1. phosphorus on the Co sublattice at the Σ11 (113)[11̄0] symmetric tilt grain boundary in fluorite CoSi₂, solute coverage 2.13 atoms/nm²: r2SCAN min. P-Si interatomic distance, d_min 2.21 Å, min. P-Co interatomic distance, d_min 2.29 Å, grain boundary expansion relative to the clean boundary, measured along the boundary normal 0.20 Å
2. orthorhombic TiSi₂ (titanium disilicide) in Fddd, P in an interstitial position (Pᵢ), another low site, P takes a site of Si and pushes that atom out, P next to 5 Si and 5 Ti, host Si displaced off the lattice sites, 0.21 Å from the nearest ideal Si site: r2SCAN closest P-Si contact 2.33 Å, closest P-Ti contact 2.41 Å
3. P on the Ni site at the (011) twin boundary in MnP-type NiSi, solute coverage 1.51 atoms/nm²: r2SCAN min. P-Si interatomic distance, d_min 2.26 Å, min. P-Ni interatomic distance, d_min 2.38 Å, Bader partial charge on the P solute -1.45 e, grain boundary expansion relative to the clean boundary, measured along the boundary normal 0.12 Å